{"compound": "β-nickel pyrophosphate", "method": "PBEsol+DMFT", "largest long-lived d-shell local moment in the paramagnetic state [μB]": 1.899, "maximum instantaneous local moment of a d shell [μB]": 1.926}
{"compound": "C4H10S", "space_group": "P1", "method": "PET-OMat-S+D3(BJ) (machine-learned potential)", "remark": "doubtful: it relaxed to a cell whose proportions differ from the given one's by over 8%", "V/N [Å3/atom]": 9.2}